Simulation summary

r2SCAN + harmonic transition-state theory gives an O vacancy near the interface of amorphous SiO2 on amorphous InGaZnO4 (model 2) (2.1 Å into the amorphous InGaZnO4 from interface 2, total charge +1, reaction: H in the O vacancy → the vacancy + H on a nearby anion) (remark: one path at one site in one model; an end point may not be fully relaxed; may include a change elsewhere in the stack; the reactants have a lower arrangement; only H's modes are counted; no tunnelling; not checked against measurements) a hydrogen/deuterium rate ratio of the forward reaction at 125 °C of 1.8 and a hydrogen/deuterium rate ratio of the forward reaction at 400 °C of 1.6.